Computed values

When the etch step (*O)2(*S)SiF + H(g) → (*O)2SiHF + *S• (H• breaking the Si-S back bond, from the Si side; S in place of one of the site's O neighbours) on α-cristobalite SiO2(101) with 4.9 single silanols per nm² (1.63 nm² cell) is calculated with transition-state theory on HSE06-D3(BJ)//r²SCAN+rVV10 with a ωB97M-V cluster correction (remark: r2SCAN+rVV10 missed its lab check on barriers; a lower path may exist; semilocal DFT tends to lower or remove radicals' barriers), the log10 of the elementary-step rate per free surface site in s⁻¹ from the gas at p = 1 Torr and T = 25 °C is -6.0, the log10 of the elementary-step rate per free surface site in s⁻¹ from the gas at p = 1 Torr and T = 250 °C is -1.4 and the log10 of the elementary-step rate per free surface site in s⁻¹ from the gas at p = 1 Torr and T = 600 °C is 1.0.